DFT results

ilmenite-type ZnTiO3 (under uniaxial strain of +0.8% in the [11-20] direction) was studied in rigid-ion Morse (force field), where its energy relative to the unstrained cell equals 0.514 meV/atom and its uniaxial stress, positive in tension equals 1.987 GPa.